Within DFT (LDA), ZrO<sub>2</sub>:Ca (Pca2₁, 3.12% cation-site substitution, 1.56% of O sites vacant for charge balance) (clamped to the polar phase's (001) plane at +1% biaxial strain, in its own lowest orientation, one quasi-random Zr31CaO63 cell) (remark: not checked against measurements) is found to have a shortest edge of the pseudocubic cell of 4.992 Å, a middle edge of the pseudocubic cell of 5.070 Å and a longest edge of the pseudocubic cell of 5.266 Å. Pbcn-Hf<sub>0.5</sub>Zr<sub>0.5</sub>O<sub>2</sub> containing 6.25 at.% Y (cation basis) and 3.12 at.% F (anion basis) (stress-free, one quasi-random Hf15Zr15Y2O62F2 cell) was studied in DFT-PBEsol (remark: not checked against measurements), where its shortest edge of the pseudocubic cell equals 4.981 Å, its middle edge of the pseudocubic cell equals 5.208 Å and its longest edge of the pseudocubic cell equals 5.686 Å.